GGA-PBEsol predicts that SnCs4GeCl12 (No. 166) has a heat of formation of -1.56 eV atom⁻¹.

As measured, InSe (phase not stated) has a formation enthalpy of -120 kJ/mol. PBE+D3(BJ) predicts that monoclinic InSe (C2/m) has a heat of formation of -0.48 eV atom⁻¹.

r²SCAN gives In4N3Sb (No. 25) a heat of formation of 0.07 eV atom⁻¹.

GGA-PBEsol gives In4As3Sb (No. 38) (remark: doubtful: it includes the strain energy of another functional's geometry) a heat of formation of -0.14 eV atom⁻¹.

GGA-PBE gives Co4Cr7TaAs12 (No. 6) a heat of formation of -0.21 eV atom⁻¹.

DFT-LDA gives Hg3PO4Cl (P213) (remark: doubtful: it includes the strain energy of another functional's geometry) a heat of formation of -1.38 eV atom⁻¹.

GGA-PBEsol gives NiPdPtRu (No. 47) a heat of formation of 0.14 eV atom⁻¹.

MACE-MPA-0 (machine-learned potential) gives TiSc4N4P (No. 8) a heat of formation of -1.70 eV atom⁻¹.